TiRb₂Br₄Cl₂ (I4/mmm) by HSE06 hybrid DFT → calculated band gap E_g 2.7 eV
(010)-oriented ZnNa₂PH surface (P2₁/m), thickness t = 9.9 Å by r2SCAN meta-GGA → surface energy per unit area 0.6 J/m²
Cu2GeS3 (Cmc21), (010) surface, 9.6 Å film by HSE06 hybrid DFT → surface energy per unit area 0.3 J/m²
Co, film, in (0001) orientation,, roughly 15 Å in thickness, outermost Co sites occupied by Ni by r2SCAN meta-GGA → magnetic moment per atom 1.7 μ_B/atom